With r2SCAN meta-GGA, we obtain for YMg2Rh3 (space group P4/mmm) a volumetric mass density of 7.49 g/cc, an E_coh per atom of 4.58 eV per atom and a density of states at the Fermi level of 0.41 per eV per atom.

With r2SCAN meta-GGA, we obtain for scheelite-type silver(I) perrhenate a volumetric mass density of 7.12 g/cc, an energy above the convex hull of competing phases of -147 meV atom⁻¹ and an E_coh per atom of 4.99 eV per atom. In experiments on it, the density is 7.05 g/cm³ (298 K).

Calculations on ZnGaON (space group P3m1) with r2SCAN meta-GGA yield a volumetric mass density of 5.93 g/cc, an energy above the convex hull of competing phases of -9 meV atom⁻¹ and an E_coh per atom of 4.14 eV per atom.

Calculations on WCoSi (space group Imma) with r2SCAN meta-GGA yield a volumetric mass density of 12.53 g/cc, an E_coh per atom of 6.13 eV per atom and a density of states at the Fermi level of 0.462 per eV per atom.